Simulation summary

* Ag1 B1 Rh4 Sc2 Zn1 (I4mm): BEEF-vdW heat of formation -0.64 eV per atom
* Ge1 Pd2 (I4/mmm), (1 0 0) facet, 13.9 Å thick film: HSE06 calculated electronic band gap 0.00 eV
* Ac1 F1 I2, sheet: TASK ionization potential 7.20 eV
* Mg1 O4 Ru1 (P2/c), (0 0 1) facet, 7.6 Å thick film: AM05 N(E) within ~0.2 eV of E_F 0.616 states/eV per atom
* potassium sulfhydrate (Cmcm): SCAN calculated direct band gap 3.653 eV
* Ba1 Ca8 Sr4 (C2/m), (1 0 0) facet, 12.6 Å thick film: PBEsol calculated electronic band gap 0.00 eV
* Ta1 Ti1 W2 (Imm2), (0 1 0) facet, 4.5 Å thick film: PBEsol γ_surf 2.86 J/m2
* Pt1 S1 Se1 (Cm): rVV10 mean atomic volume 20.5 Å³/atom